formula; symmetry; system; theory; remark; result
orthorhombic zirconium oxide ZrO2; #29; Mg substitutional on Zr; the study of a defect (r²SCAN, against HSE06's band edges); -; energy of formation of the defect with the Fermi energy at the gap centre, in the growth limit that favours it 0.10 eV
monoclinic barium palladium sulfide BaPd2S4; #11; neutral S monovacancy, sulfur-rich environment; DFT (r2SCAN); -; formation energy 0.90 eV
tetragonal La-Bi compound La2Bi; #139; -; DFT (r2SCAN); -; B_0 49 GPa
MgAl2GeN4; I-42m; -; an optimally tuned hybrid with spin-orbit coupling; -; calculated energy gap 5.32 eV
Mo2Zn9Ga3; P-3m1; -; DFT (r2SCAN); -; mean E_vac for a set of vacancies 1.11 eV
Bi12GaO20; I23; -; DFT (r2SCAN); -; "shear modulus 29 GPa; E-modulus 74 GPa"
Ba2ZnWO6; Fm-3m; -; the study of doping limits (r²SCAN, against HSE06's band edges); -; "n-type dopability limit below the conduction-band minimum (CBM) 0.58 eV; p-type Fermi-level pinning energy above the valence-band maximum 1.38 eV"
kesterite-type Cu2ZnGeTe4; -; -; the study of doping limits (r²SCAN, against HSE06's band edges); -; "n-type dopability limit below the conduction-band minimum (CBM) 0.21 eV; p-type Fermi-level pinning energy above the valence-band maximum -0.09 eV"
hexagonal Bi2Ge2Te5; -; -; hybrid DFT (HSE06); -; "calculated minimum vertical gap between the valence and conduction bands 1.05 eV; calculated electronic band gap E_g with SOC included 0.13 eV"
orthorhombic scandium indium telluride ScInTe3; #36; -; DFT (r2SCAN); -; average volume per atom 34.4 Å³ per atom
monoclinic beryllium phosphide BeP2; #15; (111)-oriented surface; DFT (r2SCAN); -; surface energy γ 0.95 J/m^2
tetragonal Ga2SiS; #122; neutral S monovacancy, sulfur-rich environment; hybrid DFT (HSE06); -; formation energy 3.66 eV
Nb5W3; R-3m; -; DFT (r2SCAN); -; "shear modulus 59 GPa; E-modulus 163 GPa"
rutile SnO2; #136; -; DD-RSH-CAM with spin-orbit coupling; -; calculated smallest vertical gap relative to the band gap E_g, both from DD-RSH-CAM 0.00 eV
tetragonal Ni6GeSi; #123; (001)-oriented surface, ISPIN = 1; DFT (r2SCAN); -; surface energy γ 2.36 J/m^2
tetragonal cadmium aluminum telluride Cd5Al2Te8; #119; (112)-oriented surface; r²SCAN+rVV10; -; surface energy γ 0.38 J/m^2
rhombohedral Nb-Rh compound Nb8Rh; #148; (2-1-13)-oriented surface; DFT (r2SCAN); -; work function 4.43 eV
monoclinic Zn16SnSi7O40; #8; (021)-oriented surface; DFT (r2SCAN); may be polar; surface energy γ 0.99 J/m^2
orthorhombic Zn2GaO2N; #36; -; hybrid DFT (HSE06); -; "calculated minimum vertical gap between the valence and conduction bands 2.38 eV; calculated electronic band gap E_g with SOC included 2.38 eV"
monoclinic platinum bismuth arsenide Pt2Bi3As; #6; ISPIN = 1; DFT (r2SCAN); -; calculated energy gap 0.00 eV
tetragonal Mo5Si3; I4/mcm; (001) surface; the study of adsorption in BEEF-vdW (on RPBE's structures); -; standard deviation σ_BEEF of the binding energy of adsorbed CO 0.14 eV
tetragonal Li2CdSiTe4; #82; -; hybrid DFT (HSE06); -; calculated energy gap 2.44 eV
tetragonal Gd4SiS3; #139; -; DFT (r2SCAN); -; B_0 84 GPa
orthorhombic barium yttrium copper telluride BaYCuTe3; #63; neutral Cu monovacancy; r²SCAN+rVV10; -; total magnetic moment change ΔM upon vacancy formation 0.00 μ_B